Calculated properties

Hf1 Si8 Ti7 (space group Cm, No. 8) was studied in PET-OMat-S (machine-learned potential), where its volume equals 15.3 Å³/atom.